Computed values

monoclinic Pd$_{7}$Cu$_{3}$ (C2/m) was studied in DFT (LDA), where its mean density of states in a window of roughly ±0.4 eV centred on E$_{F}$ equals 1.054 states/eV per atom.
Within vdW-DF3-opt2, Rh incorporated on the Co sublattice (RhCo) in cubic Co$_{4}$SnSb$_{12}$ (Im$\bar{3}$) (1 of 8 replaced) is found to have a mean density of states in a window of roughly ±0.4 eV centred on E$_{F}$ of 0.360 states/eV per atom.
monoclinic PtPdV$_{6}$SiGe$_{3}$ (Pm) was studied in PET-OMat-S (machine-learned potential), where its E$_{form}$ equals -0.3 eV per atom.
Within HSE12, F incorporated on the N sublattice (FN) (site 3 of 8) in trigonal ordered CrW$_{0.5}$Mo$_{0.5}$N$_{2}$ (P3m1) (4.17% F substitution) is found to have a mean density of states in a window of roughly ±0.4 eV centred on E$_{F}$ of 0.251 states/eV per atom.